Simulation summary

PBEsol+U gives SrMnSbF (space group P4/nmm) a highest polar longitudinal frequency of 328 cm-1. r²SCAN and r²SCAN+rVV10 gives NaBrO₂·3H₂O (space group P1̄) a highest polar longitudinal frequency of 3579 cm-1. r2SCAN predicts that LiSmP$_{4}$O$_{12}$ (space group C2/c) has a highest polar longitudinal frequency of 1336 cm-1. r2SCAN predicts that BaCu$_{2}$SnS$_{4}$ (space group C2) has a highest polar longitudinal frequency of 376 cm-1. r2SCAN gives Na$_{5}$Pr$_{4}$Si$_{4}$O$_{16}$F (space group I$\bar{4}$) a highest polar longitudinal frequency of 1028 cm-1. r²SCAN and r²SCAN+rVV10 gives Cs$_{2}$AgBiCl$_{6}$ double perovskite (space group Fm$\bar{3}$m) a highest polar longitudinal frequency of 262 cm-1. r2SCAN gives Ta$_{2}$RuPtSn$_{2}$ (space group I$\bar{4}$2d) a highest polar longitudinal frequency of 268 cm-1. PBEsol+U predicts that Ni$_{2}$SiO$_{4}$ spinel has a highest polar longitudinal frequency of 920 cm-1. r²SCAN+rVV10 and HSE06 gives Cu4Ge3SiO12 (space group Pmm2) a highest polar longitudinal frequency of 1054 cm-1. r²SCAN and r²SCAN+rVV10 gives NbS3-I (space group P-1) a highest polar longitudinal frequency of 581 cm-1. r²SCAN and r²SCAN+rVV10 predicts that Ag$_{6}$TaVS$_{8}$ (space group P$\bar{4}$m2) has a highest polar longitudinal frequency of 406 cm-1. r2SCAN gives ordered RuSb$_{0.5}$As$_{1.5}$ (space group Pm) a highest polar longitudinal frequency of 318 cm-1. r²SCAN and r²SCAN+rVV10 predicts that Y$_{2}$Ag$_{2}$Te$_{3}$Se (space group Cm) has a highest polar longitudinal frequency of 214 cm-1. r2SCAN predicts that Y2GeO4(CO3) (space group P-1) has a highest polar longitudinal frequency of 1520 cm-1. r²SCAN and HSE06 gives Y$_{2}$GeRuO$_{8}$ (space group C2) a highest polar longitudinal frequency of 824 cm-1. r2SCAN predicts that Ca$_{4}$Zn$_{3}$F$_{14}$ (space group P$\bar{6}$2m) (remark: has imaginary modes) has a highest polar longitudinal frequency of 544 cm-1. r2SCAN predicts that Ruddlesden–Popper Li$_{2}$SrTa$_{2}$O$_{7}$ (space group I4/mmm) has a highest polar longitudinal frequency of 838 cm-1. r²SCAN+rVV10 and HSE06 gives botallackite (Cu$_{2}$(OH)$_{3}$Cl) a highest polar longitudinal frequency of 3643 cm-1. r2SCAN predicts that NbO2F (space group Ima2) has a highest polar longitudinal frequency of 1035 cm-1. r²SCAN+U and HSE06 predicts that HfVO4 (space group C2/m) has a highest polar longitudinal frequency of 1029 cm-1. r²SCAN and r²SCAN+rVV10 predicts that As$_{2}$SeS$_{2}$ (space group P2$_{1}$/c) has a highest polar longitudinal frequency of 374 cm-1. r²SCAN and r²SCAN+rVV10 predicts that MgCd$_{2}$Te$_{3}$ (space group Cc) has a highest polar longitudinal frequency of 266 cm-1. r²SCAN and r²SCAN+rVV10 predicts that ZrTeSe$_{4}$ (space group P2/m) has a highest polar longitudinal frequency of 246 cm-1. r²SCAN and r²SCAN+rVV10 predicts that Tl$_{6}$SI$_{4}$ (space group P4/mnc) has a highest polar longitudinal frequency of 203 cm-1. r²SCAN+U and HSE06 gives HfV$_{3}$O$_{9}$ (space group Cc) a highest polar longitudinal frequency of 1026 cm-1. r2SCAN predicts that SrBe2N2 (space group I4/mcm) has a highest polar longitudinal frequency of 1093 cm-1. r²SCAN+U gives AgCoO2 (space group P63/mmc) a highest polar longitudinal frequency of 711 cm-1. r²SCAN and r²SCAN+rVV10 gives BaV$_{2}$F$_{12}$ (space group C2) a highest polar longitudinal frequency of 807 cm-1. r²SCAN and r²SCAN+rVV10 predicts that ordered Hg$_{0.5}$Zn$_{0.5}$Se (space group Pmn2$_{1}$) has a highest polar longitudinal frequency of 229 cm-1. r2SCAN predicts that BaZn(SeO$_{4}$)$_{2}$ (space group R$\bar{3}$) has a highest polar longitudinal frequency of 911 cm-1. r²SCAN+U and HSE06 predicts that U(PO$_{4}$)Cl (space group Cmcm) has a highest polar longitudinal frequency of 1215 cm-1. r²SCAN+U and HSE06 gives AgNiScF$_{6}$ (space group P$\bar{3}$1c) a highest polar longitudinal frequency of 567 cm-1.